Computed values

r2SCAN+rVV10 predicts that the reaction RuO4 → RuO3* + O* at a full inhibitor layer of pyrrole (bound by pyrrole → C4H4N* + ½ H2; 4.0 per nm²), less one molecule per cell, on bare (111) face of copper (1.48 nm² surface unit cell) has a Bader partial charge on the reacting Ru atom in the transition-state structure of 1.53 e and a Bader partial charge on the reacting O atom in the transition-state structure of -1.03 e.